{"formula": "Zn(H2PO4)2·2H2O", "sg": "P21/c", "xc": "r²SCAN+rVV10", "Zn-site Vzz [×10²¹ V/m²]": -1.54, "electric field gradient asymmetry η at the zinc nucleus": 0.41, "absolute value of the nuclear quadrupole coupling constant of zinc [MHz]": 4.55, "highest NQR transition frequency for Zn [MHz]": 1.32, "P-site Vzz [×10²¹ V/m²]": 3.23, "electric field gradient asymmetry η at the phosphorus nucleus": 0.92}